{"formula": "MgNi2IrO6", "sg": "R3", "case": "at 600 K", "xc": "r2SCAN+U", "single-grain lattice thermal conductivity κ_l (a axis, 100 nm grain) [W/(m·K)]": 3.6, "phonon thermal conductivity in the b direction inside one 100 nm grain [W/(m·K)]": 3.6, "κ_L along c in a single 100 nm grain [W/(m·K)]": 3.5}